Formula  Space group  System  Method  Work function [eV]
Al₅Ni  Cmmm  (100) surface, t_film = 3.9 Å  DFT (PBE)  4.31
ordered Ta₀.₅Nb₀.₅Al₃  C2/m  (010) surface, t_film = 5.8 Å  optB88-vdW  4.66
cementite-type Pd₃P  -  (010) surface, t_film = 7.4 Å  r2SCAN meta-GGA  4.66
ordered Hf₀.₅Zr₀.₅  P-6m2  (11-20) surface, t_film = 6.4 Å  DFT (PBE)  3.10